Calculated properties

At the HSE level, the oxygen-vacancy–sulfur complex near the interface of m-HfO$_2$(001) grown on a-SiO$_2$ (0.7 Å from interface 1 in m-HfO$_2$) (remark: one site in one model) shows a net spin moment, q = 0 of 0.00 μB, a length of the shortest bond formed by the S atom, with Hf, charge state 0 of 2.353 Å and a partial charge of the sulfur atom from intrinsic atomic orbitals, charge state 0 of -0.54 e.